First-principles data

triclinic SnBGe10 (space group P1), short dopant–dopant distance / PET-OMAD-S (machine-learned potential) / pair association energy (negative favors association): 0.083 eV
monoclinic Mg7ReC12 (space group Cm), two solute atoms far from each other / r2SCAN+D3(BJ) (remark: doubtful: it includes the strain energy of another functional's geometry) / pair association energy (negative favors association): -2.043 eV
orthorhombic Fe25Ir2 (space group Immm), short dopant–dopant distance / HISS (remark: doubtful: it includes the strain energy of another functional's geometry) / pair association energy (negative favors association): 0.106 eV
triclinic Fe3Nb3SO11 (space group P1), short dopant–dopant distance / r2SCAN (remark: not the ground state; doubtful: it includes the strain energy of another functional's geometry) / pair association energy (negative favors association): -1.544 eV
trigonal In7NiSe8 (space group P3m1), short dopant–dopant distance / HSE06 (remark: doubtful: it includes the strain energy of another functional's geometry) / pair association energy (negative favors association): -2.102 eV
orthorhombic In3Ga2AlGeSb5 (space group Fmm2), two solute atoms far from each other / SCAN+rVV10 (remark: doubtful: it includes the strain energy of another functional's geometry) / pair association energy (negative favors association): -0.050 eV
monoclinic In6Ga6PN9As2 (space group Pm), short dopant–dopant distance / r2SCAN+rVV10 / pair association energy (negative favors association): -0.114 eV
Pb8Sn4S9BrSe2 (space group Cm), close pair / rVV10 (remark: doubtful: a label or description may not fit the structure that was computed) / pair association energy (negative favors association): 0.407 eV
orthorhombic Ti7WSn2C4P2 (space group Aem2), two solute atoms far from each other / PET-OMAD-S (machine-learned potential) / pair association energy (negative favors association): 0.047 eV
monoclinic Ti4Ag2Al9Fe (space group Cm), two solute atoms far from each other / rMS-RPBEl (remark: doubtful: it includes the strain energy of another functional's geometry) / pair association energy (negative favors association): 0.387 eV
orthorhombic HfW2MoSi7As (space group Amm2), pair in the middle configuration / r2SCAN-L (remark: doubtful: it includes the strain energy of another functional's geometry) / pair association energy (negative favors association): 0.035 eV
triclinic CdIn5Ga2As6Sb2 (space group P1), short dopant–dopant distance / r2SCAN (remark: doubtful) / pair association energy (negative favors association): 0.074 eV